cubic zinc-blende GaN with 25% of the cations substituted by Zn and 25% by Zr (0 GPa, Ga24Zn12Zr12N48 quasirandom supercell, single configuration) was studied in r2SCAN+rVV10, where its mean Bader charge of Ga equals 1.62 e, its mean Bader charge of Zr equals 2.27 e, its mean Bader charge of Zn equals 1.08 e and its mean Bader charge of N equals -1.65 e.